When a thin film exposing the (100) face of Hf₄Se (approximately 8 Å thick, with Ti on the outermost Hf sites) is calculated with GGA-PBEsol, the net magnetic moment is 0.3 μB/atom.
We ran HSE on NaLiMnBr2Cl2 (Pm) and found that its net magnetic moment is 0.7 μB/atom.
When Np₂Rh₂In (100) (P4/mbm) (d_slab = 3.7 Å) is calculated with LDA, the net magnetic moment is 1.6 μB/atom.
We ran r²SCAN on TaMn₂Co₃ (010) (Cmmm) (d_slab = 12.3 Å) and found that its net magnetic moment is 1.7 μB/atom.
We ran AM05 on MnNbO₄ (100) (I4̄m2) (d_slab = 3.9 Å) and found that its net magnetic moment is 0.7 μB/atom.
We ran r²SCAN on Na₃SmBr₆ (112̄0) (R3̄) (d_slab = 3.7 Å) and found that its net magnetic moment is 0.5 μB/atom.
When Fe₄Pt₄Ni (I4/mmm) is calculated with r²SCAN, the net magnetic moment is 1.6 μB/atom.
When MnGeSe₄ (P2/m) is calculated with LDA, the net magnetic moment is 0.4 μB/atom.
When PuOBr (100) (P4/nmm) (d_slab = 8.1 Å) is calculated with PBEsol+U, the net magnetic moment is 1.7 μB/atom.
When TiCo₈ (100) (I4/mmm) (d_slab = 11.2 Å) is calculated with r²SCAN (remark: doubtful), the net magnetic moment is 1.4 μB/atom.
When a thin film exposing the (110) face of Co₂PtNi₂ (roughly 7 angstroms thick, using the ordered phase's crystallographic axes, outermost platinum atoms replaced by aluminum) is calculated with GGA-PBEsol, the net magnetic moment is 0.9 μB/atom.
We ran HSE on CaMnCl4 (P2/m) and found that its net magnetic moment is 0.8 μB/atom.
We ran r²SCAN on Mo₃WReS₉Te (Cm) and found that its net magnetic moment is 0.0 μB/atom.
When a thin film exposing the (001) face of Ni₂PtF₈ (roughly 8 angstroms thick, using the ordered phase's crystallographic axes, outermost fluorine atoms replaced by chlorine) is calculated with HSE, the net magnetic moment is 0.4 μB/atom.
When the (101) surface of V2Fe3Al (P4/mmm) (10.8 Å film) is calculated with GGA-PBEsol, the net magnetic moment is 0.1 μB/atom.
We ran HSE on Hf₅VRu₄ (110) (P4/mmm) (d_slab = 6.8 Å) and found that its net magnetic moment is 0.3 μB/atom.
When FeIr₂Pt (100) (I4̄m2) (d_slab = 7.6 Å) is calculated with HISS, the net magnetic moment is 1.2 μB/atom.
We ran HISS on a thin film exposing the (100) face of Co₂Ge (approximately 7 Å thick, with Pt on the outermost Co sites) and found that its net magnetic moment is 0.9 μB/atom.
When FeCr₂Se₄ (010) (C2/m) (d_slab = 3.6 Å) is calculated with GGA-PBEsol, the net magnetic moment is 0.7 μB/atom.
We ran r2SCAN+rVV10 on CoPdNi (100) (C2/m) (d_slab = 10.6 Å) and found that its net magnetic moment is 1.0 μB/atom.
When Co₃Ag₂Cu₂ (100) (I4mm) (d_slab = 5.3 Å) is calculated with r²SCAN, the net magnetic moment is 0.8 μB/atom.
We ran MS-PBEl on HfTiFeIr (110) (F4̄3m) (d_slab = 4.4 Å) (remark: doubtful) and found that its net magnetic moment is 0.2 μB/atom.
We ran GGA-PBEsol on Ca₃CePd₄ (P4/mmm) and found that its net magnetic moment is 0.1 μB/atom.
When a thin film exposing the (110) face of VRu (approximately 8 Å thick, with Fe on the outermost Ru sites) is calculated with GGA-PBEsol (remark: doubtful), the net magnetic moment is 0.0 μB/atom.